Calculated properties

* LaNi4Cu [P-6m2], Au substituting for Cu, 1 in 6: r²SCAN electronic DOS in a window of about ±0.4 eV centered on the Fermi energy 0.774 states/eV per atom, degree of spin polarisation around EF -44.10 %, highest spin moment of any atom 0.354 Bohr magnetons
* Sr2Pd6BSi [R-3m, rhombohedral], barium-for-strontium substitution, 1 in 8: vdW-DF-C09 electronic DOS in a window of about ±0.4 eV centered on the Fermi energy 0.417 states/eV per atom